{"compound": "orthorhombic Al2 Ba1 O5 Pd1", "space_group": "Pmmn", "method": "r²SCAN", "calculated direct gap E_g^dir [eV]": 2.46}
{"compound": "monoclinic Cu2 O3 Si1", "space_group": "C2", "method": "r²SCAN", "cell volume per atom [Å³ per atom]": 13}